DFT results

amorphous SiO2 with 4.1 OH per nm², reaction O-[C5H13O2Si]* + Hf(MeCp)2Me(OMe) → O-Hf(MeCp)2(OMe)* + [C5H13O2Si]Me (Hf(MeCp)2Me(OMe) = methoxo(methyl)bis(methylcyclopentadienyl)hafnium) at a full inhibitor layer of trimethoxy(propyl)silane (bound by Si(nPr)(OMe)3 + H* → SiC5H13O2* + CH4O; 2.8 per nm²), less one molecule per cell,, 1.45 nm² cell, gas at 10 Pa; transition-state theory on r²SCAN+rVV10 (remark: not checked against measurements; a spectator ligand has slipped on or left its metal; an unconfirmed saddle; one patch of a glass that a learned potential made; the slab has a lower form; with estimated vibrations); log10(ν / s⁻¹) of the reaction out of the adsorbed state at 250 °C 12.0; log10 of the rate constant from the adsorbed state in s⁻¹ at 250 °C -11.2